DFT results

The reaction Si-O + H2O → Si-OH + H-O of one molecule with one Si-O bond in amorphous CaMgSi2O6 (at one 1.68 Å bond picked as typical, with the attacked Si bonded to 4 O, and the leaving O to 2 Si and 1 Ca at angles of 89° and 124° to the bond) was studied in PBE0-D3(BJ) on r2SCAN+rVV10 geometries (remark: the same calculation in r2SCAN+rVV10 missed its lab check on reaction energies; a learned potential made the glass; other bonds change too; the search is unsure in glasses with a metal; includes a lasting rearrangement of the glass), where its reaction energy (from the free gas and the empty glass, negative if favourable) equals 0.50 eV.
A Ga atom (neighbours O at 1.83, 1.86 and 1.86 Å; H at 1.61 Å; nearest metal Zn at 2.85 Å; 1.61 Å from the defect) at an O vacancy holding one H (charge -1; as H on metal; the missing O was bonded to 1 Ga and 2 Zn; nearest metals Ga at 1.8 Å, Zn at 2.0 Å, Zn at 2.7 Å, Ga at 3.0 Å and Ga at 3.3 Å) in amorphous phase of InGaZnO4 (3 K/ps quench) was studied in r2SCAN ΔSCF (remark: not checked against measurements; a learned potential made the glass; metals trap two of the electrons, and in HSE06 such forms are almost never as stable as charge +1; includes a lasting rearrangement of the glass; without the cell's charged background, about 0.2 eV higher per unit of positive charge), where its core-level Ga 2p binding-energy shift (relative to its element's mean in the defect-free film) equals 0.16 eV.
gaseous AlMe3(CO)⁻ (doublet, anion of: carbonyltrimethylaluminium) was studied in ωB97X-D3(BJ), where its Hirshfeld charge on the Al atom equals 0.40 e, its Hirshfeld charge on each methyl ligand equals -0.32 e, its Hirshfeld charge on the carbonyl ligand equals -0.44 e, its Hirshfeld spin population on the Al atom equals 0.12, its Hirshfeld spin population on each methyl ligand equals 0.01 and its Hirshfeld spin population on the carbonyl ligand equals 0.84.
MeSH adsorbed on dried amorphous SiO2, with strained, exposed Si and 1.4 free OH per nm² (coverage 0.69 per nm², intact) was studied in r2SCAN+rVV10 (remark: one small patch, and a learned potential made the glass; the surface is metastable, as it has a lower form), where its shortest bond from adsorbate S to surface Si equals 2.33 Å, its largest change in S-H bond length on adsorption equals 0.002 Å, its largest change in C-H bond length on adsorption equals -0.001 Å and its largest change in S-C bond length on adsorption equals 0.000 Å.
An In atom (bonded to 5 O; 2.90 Å from the defect) at interstitial H (charge -1; as a hydroxyl; nearest metals In at 2.5 Å, In at 2.7 Å, Ga at 2.8 Å, In at 2.8 Å and In at 2.9 Å) in a-In–Ga–Zn–O with cation ratio In:Ga:Zn = 2:2:1 was studied in LAK on r2SCAN geometries (remark: such values missed their lab check, which had only other elements; a learned potential made the glass; metals trap two of the electrons, and in HSE06 such forms are almost never as stable as charge +1), where its quadrupole coupling C_Q of ¹¹⁵In equals -341 MHz.
Within TASK, extra H atom at an interstitial site near the amorphous ZrO2/amorphous Al2O3 interface (0.6 Å into the amorphous Al2O3 from interface 1, bonded to 1 O at charge +1, bonded to 2 Zr at charge -1) (remark: one site in one model; one charge is only metastable; the same calculation in HSE06 missed its lab check) is found to have a transition level above valence band of amorphous ZrO2 (+1/0) of 5.03 eV.
A Ga atom (bonded to 4 O at 1.83 to 1.86 Å) in amorphous indium-gallium oxide (2:1 In:Ga) (defect-free, quenched sample 2) was studied in LAK on r2SCAN geometries (remark: such values missed their lab check; a learned potential made the glass), where its quadrupole coupling C_Q of ⁷¹Ga equals -11.8 MHz.
An O atom (bonded to 2 In and 1 Zn; 1.56 Å from the defect) at an O vacancy holding two H (charge +2; as one H on metal and a hydroxyl; the missing O was bonded to 1 In, 1 Ga and 1 Zn; nearest metals Zn at 1.7 Å, Ga at 2.0 Å, In at 2.8 Å, Zn at 3.3 Å and Zn at 3.3 Å) in amorphous In-Ga-Zn oxide (In:Ga:Zn = 5:1:6) was studied in r2SCAN (remark: such values missed their lab check; a learned potential made the glass), where its quadrupole coupling C_Q of ¹⁷O equals 2.43 MHz and its field-gradient asymmetry η equals 0.55.
a two-atom system of uncharged Zr and Cs in free space (lowest electronic state found, the interaction energy over the bare nuclei's repulsion) was studied in scalar-relativistic r2SCAN (remark: not checked against measurements; r2SCAN's free Zr atom has a configuration that isn't the lowest in CCSD(T)), where its screening function (1.1 Å apart) equals 0.00658, its screening function (1.2 Å apart) equals 0.00497, its screening function (1.3 Å apart) equals 0.00376, its screening function (1.4 Å apart) equals 0.00280, its screening function (1.5 Å apart) equals 0.00208 and its screening function (1.6 Å apart) equals 0.00154.
Within ωB97M-V//ωB97X-D3(BJ), gaseous Zn(NCO)2 (name: bis(isocyanato)zinc) (remark: not checked against measurements) is found to have a vertical ionization energy of 10.94 eV, an adiabatic ionization energy of 10.83 eV, a vertical electron affinity of 0.08 eV, an adiabatic electron affinity of 1.27 eV and an anion vertical detachment energy of 2.64 eV.
Within TASK on r2SCAN+rVV10 geometries, niobium-doped 2H-WSe2 (P63/mmc) at a doping level of 6.7×10²⁰ atoms/cm³ (4.17% W-site substitution) (bulk layered crystal, periodic array of neutral dopants, at the undoped r2SCAN+rVV10 lattice, no spin-orbit coupling) (remark: not checked against measurements; the sampled k-points may miss some valleys) is found to have a Fermi level below the valence band edge of 0.269 eV and a Fermi level below the conduction band edge of 1.617 eV.
one Ag atom on free-standing graphene with a single C vacancy, at 6% biaxial tension was studied in r2SCAN+rVV10 (remark: this method missed its lab check), where its binding energy (at its deepest site, against the free atom, positive if bound) equals 3.14 eV, its energy relative to the free atom (at the transition state for passing through) equals -1.94 eV, its energy relative to bulk Ag (at its deepest site) equals 0.02 eV, its energy relative to bulk Ag (at the transition state for passing through) equals 1.23 eV, its energy relative to an adatom on the pristine sheet (at its deepest site) equals -2.78 eV and its energy relative to an adatom on the pristine sheet (at the transition state for passing through) equals -1.58 eV.
Within LAK + Boltzmann transport with a constant mean free path, AlHf3N in Cmcm, orthorhombic (r2SCAN structure, axes a < c < b) (remark: not checked against measurements) is found to have a transverse orbital magnetoresistance Δρ/ρ (averaged over three axes, with field times mean free path at 100 T nm) of 2.0 %, a transverse orbital magnetoresistance Δρ/ρ (averaged over three axes, with field times mean free path at 1000 T nm) of 56 %, a longitudinal orbital magnetoresistance Δρ/ρ (averaged over three axes, with field times mean free path at 100 T nm) of 0.77 % and a longitudinal orbital magnetoresistance Δρ/ρ (averaged over three axes, with field times mean free path at 1000 T nm) of 17 %.
Within TASK on r2SCAN+rVV10 geometries, a polar tetragonal (P4mm) KNbO3(001) slab between the (001) faces of two short-circuited gold electrodes (17 cation planes thick, ending in NbO2, fcc Au strained to fit the film, abrupt single-domain model) (remark: not checked against measurements; sensitive to the k-mesh; carriers spilled into the film in r2SCAN+rVV10, so barriers and fields reflect a pinned band edge, not the interface) is found to have an out-of-plane electric field in the film (negative if it opposes the polarization) of -0.1 MV/cm.
One impact of a neutral 25 eV Ar atom on restructured a-Si3N4 with NH2 and NH (incident along the normal, aimed at a point 0.1 Å from the highest Si atom, on a line that passes 0.60 Å from H 0.7 Å above the top and 0.66 Å from N at the top, slab at 0 K, depths below the host's highest atom, negative above it) was studied in r2SCAN molecular dynamics (remark: one trajectory, not a mean; a learned potential made the glass), where its depth of the projectile (at 1.2 fs) equals -3.65 Å, its depth of the projectile (at 7.1 fs) equals -3.00 Å, its depth of the projectile (at 13 fs) equals -2.35 Å, its depth of the projectile (at 19 fs) equals -1.74 Å, its depth of the projectile (at 24.1 fs) equals -1.30 Å and its depth of the projectile (at 26.5 fs) equals -1.12 Å.
Within transition-state theory on ωB97M-V//PBE0-D3(BJ) with Lindemann falloff, the gas-phase reaction AlH(CH3)Cl → Al(CH2)Cl + H2 (remark: this method missed its lab check on main-group rates) is found to have a log10 of the rate constant in s⁻¹ (300 °C, in 100 Pa of N2) of -16.3.
Within RPBE, nitrogen-vacancy-assisted migration of nitrogen-site carbon in rock-salt TiN in Fm-3m, cubic (path: the lowest for long-range travel) (remark: a rival form or path lies close; not checked against measurements) is found to have a lowest principal value of the saddle's elastic dipole less the ground state's orientation average (positive if it expands the crystal) of -6.6 eV, a middle principal value of the saddle's elastic dipole less the ground state's orientation average (positive if it expands the crystal) of 5.5 eV and a highest principal value of the saddle's elastic dipole less the ground state's orientation average (positive if it expands the crystal) of 23.7 eV.
gaseous Ti2(C6H15NSi)2(NMe2)4 in the saturated vapor over solid Ti2(C6H15NSi)2(NMe2)4 (C6H15NSi has SMILES CC[Si]([N-2])(CC)CC) (molecular crystal, space group P21/c, 2 formula units per primitive cell) was studied in r2SCAN+rVV10//rev-vdW-DF2 (remark: the same calculation in rev-vdW-DF2 missed its lab check on differences between like compounds; melting and decomposition are ignored), where its mole fraction (at the temperature where the vapor pressure is 1 Torr) equals 1.
Within HSE06, a vacancy of Ge next to interstitial F in diamond-cubic Ge in Fd-3m (net spin 0 μB at charge +1 and 1 μB at charge 0) (remark: such values missed their lab check) is found to have a relaxation energy (charge +1, from the geometry of charge 0) of 0.16 eV, a Huang Rhys factor (charge +1, from the geometry of charge 0) of 15, an effective phonon energy (charge +1, along the +1/0 configuration coordinate) of 10 meV, a relaxation energy (charge 0, from the geometry of charge +1) of 0.15 eV, a Huang Rhys factor (charge 0, from the geometry of charge +1) of 15 and an effective phonon energy (charge 0, along the +1/0 configuration coordinate) of 10 meV.
The reaction HCl(g) → HCl(surface, split or whole) on AlN(10-10), with one OH on each top Al and one H on each top N, after adsorbing 1.1 HCl per nm² (0.93 nm² cell) was studied in rev-vdW-DF2//r2SCAN+rVV10 (remark: not checked against measurements; the starting surface has a lower form), where its mean reaction energy (from zero up to this coverage) equals -0.70 eV.
Within r2SCAN+rVV10 with PBEsol's Born charges and ε∞, perovskite BaTiO3 ((111) film clamped to the lattice of SrRuO3, space group R3m, pseudocubic axes a ≤ b ≤ c, single domain at 0 K and fixed strain) (remark: this method missed its lab check; functionals disagree over twofold along one direction; the cell is polar, so this may be a frozen ferroelectric's response) is found to have a lowest principal static permittivity of 49.6, a middle principal static permittivity of 74.5 and a highest principal static permittivity of 74.6.
the reaction of H2O2 with GeHF2(SiH3) in water to give H2O and GeF2(OH)(SiH3) (undissociated molecules at 1 mol/L in pure water, no explicit solvent) was studied in PBE0-D3(BJ)/SMD//B3LYP-D4 (remark: checked against only a few measurements), where its Gibbs energy of reaction at 25 °C equals -377.0 kJ/mol.
Within TASK on r2SCAN+rVV10 geometries, a capacitor stack at 0 V (film: wurtzite AlN (0001), both electrodes: Hf (0001)) (8 cation planes thick, hcp Hf strained to fit the film, single domain) (remark: the same calculation in r2SCAN+rVV10 missed its lab check; an interface reacted; includes any change in the interface's bonding) is found to have a change in the electron barrier on polarization switching (pointing away from the electrode minus toward it) of -0.44 eV.
Within PBEsol ΔSCF on HSE06 geometries, an N atom (bonded to 3 Si at 1.71 to 1.83 Å; 3.4 Å from the defect's centre; 0.4 Å into the amorphous SiO2 from the interface) at a Si dangling bond (backed by three Si) (charge -1; 1.0 Å into the Si from the interface) in a stack of nitrided SiO2 on (001) silicon (remark: atoms' shifts narrowly missed their lab check; one small model of the interface) is found to have a core-level N 1s binding-energy shift (relative to the same atom without the defect) of -0.48 eV, an initial-state part of the N 1s shift (relative to the same atom without the defect) of -0.47 eV and a final-state (screening) part of the N 1s shift (relative to the same atom without the defect) of -0.01 eV.
An O atom (neighbours Ga at 1.86 Å (which has 4 O), In at 2.12 Å (5 O), In at 2.24 Å (6 O), In at 2.59 Å (6 O)) in amorphous indium-gallium oxide (1:1 In:Ga) (defect-free, quenched sample 2, 1 eV broadening, energy scale calibrated to ZnO's measured peak) was studied in r2SCAN with a full core hole (remark: not checked against measurements; a learned potential made the glass), where its peak cross-section of the O K-edge absorption (1st of 3 peaks) equals 1.11 Mb, its peak cross-section of the O K-edge absorption (2nd of 3 peaks) equals 0.84 Mb and its peak cross-section of the O K-edge absorption (3rd of 3 peaks) equals 0.37 Mb.
gaseous MoCp2(OH) (name: bis(cyclopentadienyl)(hydroxo)molybdenum) was studied in ωB97X-D3(BJ), where its Hirshfeld charge on the Mo atom equals 0.44 e, its Hirshfeld charge on each cyclopentadienyl ligand equals -0.08 e, its Hirshfeld charge on the hydroxo ligand equals -0.29 e, its Hirshfeld spin population on the Mo atom equals 0.70, its Hirshfeld spin population on each cyclopentadienyl ligand equals 0.09 and its Hirshfeld spin population on the hydroxo ligand equals 0.14.
SiCl2F* → SiCl2* + F* on the Si-terminated C54-TiSi2(111) surface was studied in RPBE//rev-vdW-DF2, where its activation barrier from the adsorbed reactant equals 0.37 eV.
N_O in amorphous In-Ga-Zn-O (In:Ga:Zn = 2:1:1) (at an O site originally bonded to Zn at 1.97 Å, In at 2.16 Å, In at 2.18 Å, In at 2.26 Å, Fermi level at the conduction band minimum, against ½N2 and ½O2) was studied in HSE06 (remark: a learned potential made the glass; not checked against measurements, and a related check on crystals missed; a single hole may be bound too weakly; one site in one model), where its formation energy (charge 0) equals 4.98 eV.
Within r2SCAN+rVV10, Ca-doped SrTiO3 perovskite (4 Ca replacing Sr per 8 f.u.) (one quasi-random cell, (001) film at +1% biaxial strain, space group Pm, pseudocubic axes a ≤ b) (remark: not checked against measurements; for one orientation of the dopants) is found to have a lattice constant a of 3.906 Å, a lattice constant b of 3.906 Å, a lattice constant c of 3.820 Å and a volume per formula unit of 58.28 Å³.
the gas-phase reaction e + TiF2(OH) → TiF(OH) + F⁺ + 2e was studied in B2GP-PLYP-D3(BJ)//ωB97X-D3(BJ) (remark: not checked against measurements), where its thermochemical threshold energy at 0 K equals 23.69 eV.
gaseous AlMe2F (name: fluorodimethylaluminium) was studied in ωB97X-D3(BJ), where its Hirshfeld charge on the Al atom equals 0.66 e, its Hirshfeld charge on each methyl ligand equals -0.17 e and its Hirshfeld charge on the F atom equals -0.31 e.
one adsorbed Ta atom on an Ru(0001) substrate was studied in transition-state theory on RPBE with r2SCAN+rVV10's prefactor (remark: the same calculation in r2SCAN+rVV10 missed its lab check on barriers), where its rate per path of hopping in the easiest direction (25 °C) equals 5700 s⁻¹, its rate per path of hopping in the easiest direction (100 °C) equals 300000 s⁻¹, its rate per path of hopping in the easiest direction (250 °C) equals 2.7e+07 s⁻¹ and its rate per path of hopping in the easiest direction (400 °C) equals 3.4e+08 s⁻¹.